- Al5P2As3 in Imm2, neutral Al-on-As antisite (site 2 of 2), 30-atom cell: PBE0 (remark: doubtful: the moment doesn't fit the electron count, so bands are partly filled on this k-mesh) computed widest DOS gap near the Fermi level EF 0.556 eV, computed energy separation between the highest filled and lowest empty states 0.000 eV, M_tot per cell 1 Bohr magnetons, largest atomic spin magnetic moment 0.084 Bohr magnetons